{"compound": "Ca2LaBiO6", "space_group": "R-3", "system": "(11-20) surface, 9.0 Å film", "method": "MACE-MPA-0 (machine-learned potential)", "γ_surf [J/m^2]": 0.85}
{"compound": "Au3Sn2", "space_group": "Fdd2", "system": "(010) surface, 10.4 Å film", "method": "DFT-PBEsol", "γ_surf [J/m^2]": 0.59}
{"compound": "Au₈Ag₃In₂", "space_group": "Cmmm", "system": "(110) slab, film 21.0 angstroms in thickness", "method": "DFT-PBEsol", "γ_surf [J/m^2]": 0.90}
{"compound": "Sc₂TaNbGe₂", "space_group": "P4̄m2", "system": "(001) slab, film 22.1 angstroms in thickness", "method": "DFT (LDA)", "remark": "doubtful: it includes the strain energy of another functional's geometry", "γ_surf [J/m^2]": 1.20}